Computed values

rhombohedral Sc8OSe4S3 in #166 by r²SCAN -> hyperbolic window width 0.25 eV, mean interband ε″ (800–2500 nm) 26
hexagonal ZrZn3 in #194 by r²SCAN -> hyperbolic window width 0.00 eV, mean interband ε″ (800–2500 nm) 31
orthorhombic CaPd2Al10 in #63 by r²SCAN -> hyperbolic window width 0.00 eV, mean interband ε″ (800–2500 nm) 70
Au5Bi4 in I4/mmm by r²SCAN -> hyperbolic window width 0.00 eV, mean interband ε″ (800–2500 nm) 51